Calculated properties

## the gas-phase abstraction IrH(PF3)4 + Cl → Ir(PF3)4 + HCl
ωB97X-D3(BJ) results
Ir-H distance (reacting bond in the first reactant): 1.63 Å
Ir-H Mayer bond order (reacting bond in the first reactant): 0.72
Hirshfeld charge on the Ir in the first reactant: -0.23 e